Calculated properties

Compound  Space group  Case  Theory  Remark  Result
Ca₃YZr₂N₆(010) slab  C2/m  t_film = 15.1 Å  DFT-LDA  -  work function φ 3.7 eV
Co₄Pt₅Zn(110) slab  P4/mmm  t_film = 5.7 Å  r2SCAN meta-GGA  -  average distance from each atom to its closest neighbor 2.619 Å; height difference between the highest and lowest nuclei in the film 4.372 Å; closest atom–atom distance 2.590 Å
Ag₂In  P6̄m2  neutral In monovacancy (V_In) (site 3 of 3), 48 atoms per supercell  DFT-LDA  doubtful  near-Fermi-level density of states (DOS, window half-width ≈ 0.4 eV) 0.252 states/eV per atom
Hf₂Ti₃Nb₃C₄  P3m1  P replacing C (P_C) (site 3 of 4), 1 of 16 replaced  DFT (PBEsol)  -  near-Fermi-level density of states (DOS, window half-width ≈ 0.4 eV) 0.669 states/eV per atom
Ga3Al2BAs6  C2  -  WC  -  calculated maximum gap around the Fermi energy 0.974 eV; calculated energy of the lowest unoccupied state relative to the highest occupied state 0.974 eV
Ba3SiO5  I4/mcm  S substituting for O (next to 1 Si), 1 in 20  HSE06 hybrid DFT  -  calculated maximum gap around the Fermi energy 4.994 eV; calculated energy of the lowest unoccupied state relative to the highest occupied state 4.994 eV
CdHg₂Zn₂Te₅(100) slab  I4̄m2  t_film = 8.9 Å  vdW-DF3-opt2  -  ionization energy 5.2 eV
Bi₂Sb₂S₃Se₃  -  two-dimensional structure  HSE06 hybrid DFT  -  calculated maximum gap around the Fermi energy 1.659 eV; calculated energy of the lowest unoccupied state relative to the highest occupied state 1.659 eV
RuNbO₄(110) slab  I4₁md  t_film = 9.6 Å  HSE06 hybrid DFT  doubtful  calculated E_gap 1.0 eV
fcc iridium(311) slab  -  t_film = 6.9 Å  DFT (PBEsol)  -  surface energy σ 3.3 J/m²
HfFe₄Al  F4̄3m  neutral Hf on the Al site (Hf_Al), supercell size: 24 atoms, reference: pure elements  r2SCAN meta-GGA  doubtful  formation energy E_f -0.4 eV
Cd5STeSe3  Cm  -  PET-MAD-S 1.6 (machine-learned potential)  -  Θ_D (elastic) 237.3 K